First-principles data

Compound & Space group & System & Functional & Remark & Result \\
\hline
gas-phase dissociative electron attachment e⁻ + Si(NMe2)3 → Si(NMe2)2 + NMe2⁻ & - & - & PBE0-D3(BJ)//ωB97X-D3(BJ) & not checked against measurements & thermochemical threshold at 0 K 1.64 eV \\
β-Si3N4 & P63/m & P on Si's site, charge -1, P relaxed off the site, like an interstitial beside a vacancy & DFT (PBEsol) & its small supercell probably lowers the symmetry & on-site force constant of P along the softest direction 18.1 eV/Å²; P self-force constant in the principal direction of intermediate stiffness 21.5 eV/Å²; maximum principal value of the onsite force-constant tensor Φ$_{ii}$ of the phosphorus atom 29.8 eV/Å² \\
rutile (titanium(IV) oxide) & - & Pd dopant on a Ti site, chemical potentials referenced to the elemental phases & rev-vdW-DF2 with HSE06 band edges & not checked against measurements & energy of defect formation with the Fermi level at the gap centre 8.41 eV; lowest-formation-energy charge state at midgap 0.00 e \\
CuCa & P2$_{1}$/m & r2SCAN-relaxed structure, b < a < c & DFT (PBEsol) & - & average Fermi velocity 5.20 ×10⁵ m/s \\
amorphous ternary oxide containing indium and zinc in a mole ratio of 1 to 5 & - & O atom (bonded to 4 Zn; 2.78 Å from the defect) at an O vacancy holding one H (charge -1; as H on metal; the missing O was bonded to 1 In and 3 Zn; nearest metals Zn at 1.8 Å, Zn at 2.2 Å, In at 2.3 Å, Zn at 2.5 Å and Zn at 3.1 Å) & r2SCAN meta-GGA & such values missed their lab check; a learned potential made the glass; it may ionize in a larger cell; metals trap two of the electrons, and in HSE06 such forms are almost never as stable as charge +1; the sign means little, as η is near 1 & ¹⁷O quadrupolar coupling constant C_Q 1.81 MHz; quadrupolar asymmetry 0.96 \\
ligand substitution reaction of [Sn(H$_{2}$O)$_{5}$]²⁺ with C$_{6}$H$_{5}$O$_{7}$³⁻ that produces [Sn(C$_{6}$H$_{5}$O$_{7}$)(H$_{2}$O)]⁻ and 4 H$_{2}$O in aqueous medium & - & ligand, in any protonation state: citrate & ωB97M-V/SMD//B3LYP-D4 with no outer waters & this method missed its lab check; the method's mean absolute error on like measurements is 8.1 log units & log10 K$_{assoc}$ at T = 25 °C 29.5; Δ$_{r}$G⦵(25 °C) -168.3 kJ/mol \\
bare Cu(111) & - & methoxo(methyl)bis(methylcyclopentadienyl)hafnium adsorbed, 1.48 nm² cell, gas at 10 Pa & transition-state theory on rev-vdW-DF2//r2SCAN+rVV10 & this method missed its lab check on desorption & log10 θ$_{eq}$ of the intact molecule at 250 °C, neglecting reactions -6.2 \\
polar orthorhombic (Pca21) HfO$_{2}$ with C on 3.12% of the cation sites & - & zero external stress, random alloy modelled by one Hf$_{31}$CO$_{64}$ SQS & r2SCAN+rVV10 & not checked against measurements & isotropic aggregate bulk modulus, (K$_{V}$ + K$_{R}$)/2 219 GPa; G$_{VRH}$ 112 GPa \\
amorphous InGaZnO4 (cooled at 270 K/ps) & - & O atom (bonded to 2 Ga and 1 Zn; 2.80 Å from the defect) at an O vacancy holding one H (charge -1; as H on metal; the missing O was bonded to 2 In and 2 Zn; nearest metals Zn at 1.7 Å, Zn at 1.9 Å, In at 2.7 Å, In at 2.7 Å and Ga at 3.2 Å) & r2SCAN meta-GGA & such values missed their lab check; a learned potential made the glass; metals trap two of the electrons, and in HSE06 such forms are almost never as stable as charge +1; includes a lasting rearrangement of the glass & ¹⁷O quadrupolar coupling constant C_Q 4.73 MHz; quadrupolar asymmetry 0.19 \\
amorphous Al$_{2}$O$_{3}$ with a surface OH density of 7.2 nm⁻² & - & Cl atom (bonded to Si; accepting an H bond from O) of intact adsorbed SiHCl3, θ = 0.90 nm⁻² & HSE06 ΔSCF on r2SCAN+rVV10 geometries & not checked against measurements; one small patch, and a learned potential made the glass; the surface is metastable, as it has a lower form; at best metastable, as a reacted form is lower; a bond of the surface opens & E$_{B}$(Cl 2p3/2) − E$_{B}$(Cl 2p3/2, Cl bonded to Si in SiHCl$_{3}$ gas) -2.98 eV \\
α-cristobalite SiO$_{2}$(101) with 4.9 single Si-OH groups per nm² & - & reaction O-SiMe3* + SiH(NMe2)3 → O-SiH(NMe2)2* + SiMe3(NMe2) (inhibitor's displacement; following O-H* + SiMe3(NMe2) → O-SiMe3* + HNMe2; the grafted Si is bonded to one O of the surface), in-plane supercell area 1.63 nm² & r2SCAN+rVV10 & - & R(Si-O) in the transition-state geometry, new bond 2.40 angstrom; R(Si-N) in the transition-state geometry, new bond 1.98 angstrom; R(Si-O) in the transition-state geometry, bond broken 1.95 angstrom; R(Si-N) in the transition-state geometry, bond broken 1.86 angstrom; lower bound on the magnitude of the imaginary frequency at the transition state 69 cm⁻¹ \\
amorphous-Al$_{2}$O$_{3}$/ZnO(11$\bar{2}$0) stack & - & O atom (bonded to 4 Zn at 1.97 to 1.98 Å; 5.6 Å into the ZnO from the interface) in a stack & PBEsol ΔSCF on HSE06 geometries & atoms' shifts narrowly missed their lab check; one small model of the interface & O 1s BE shift (reference: mean peak position inside the ZnO) -0.01 eV; initial-state (IS) term of the O 1s core-level shift (CLS) with the mean line inside the ZnO set to zero -0.01 eV; O 1s final-state shift vs. the mean BE inside the ZnO layer 0.00 eV \\
AlH$_{3}$(N(CH$_{3}$)$_{3}$)* → AlH$_{2}$(N(CH$_{3}$)$_{3}$)* + H* on Al/Ir-terminated IrAl(110) & - & - & RPBE//rev-vdW-DF2 & this method puts whole depositions too far uphill; a bond is so stretched that an adsorbate may be little more than its pieces & reaction energy at infinite separation of the adsorbed species -0.15 eV \\
c-diindium trioxide & - & vacant O site, μ$_{tot}$(q = +2) = 0 μB, μ$_{tot}$(q = +1) = 1 μB & r2SCAN meta-GGA & one charge would lose its carrier to a band; the host also self-traps holes; from an extrapolated curve; such barriers missed their lab check, and real ones can be far lower & hole capture barrier from Marcus theory (initial charge state +1) 1.19 eV \\
transition state of the gas-phase insertion MoH2Cp2 + SiH2 → MoH(SiH3)Cp2 & - & singlet PES & ωB97X-D3(BJ) & - & d(Mo–H) of the breaking bond 2.05 angstrom; Mayer bond order of the breaking Mo–H bond 0.28; d(Mo–Si) of the forming bond 2.73 angstrom; MBO(Mo···Si) for the bond being formed 0.67; d(Si–H) of the forming bond 1.60 angstrom; MBO(Si···H) for the bond being formed 0.68 \\
the gas-phase dissociative electron attachment e⁻ + MnOCl2 → MnCl2 + O⁻ & - & - & r2SCAN-D4//ωB97X-D3(BJ) & not checked against measurements & thermochemical threshold at 0 K 1.80 eV \\